DFT results

At the DFT-PBEsol level, Mo at the Σ5 (310)[001] symmetric tilt grain boundary in bcc W (one solute atom per 0.79 nm²) (remark: the same calculation in r2SCAN missed its lab check) shows an energy change on moving the solute from a substitutional site in bulk W to the most stable segregation site of -0.10 eV.